With DFT (r2SCAN), we obtain for Pt at the Σ13 (431)[1̄11] symmetric tilt grain boundary in bcc Mo (Mo substitutional site, 2.9 Å off the boundary plane, 1 solute/1.01 nm²) (remark: this method missed its lab check) a dopant or impurity segregation energy, bulk Mo substitutional site as zero (negative if trapped) of -0.27 eV.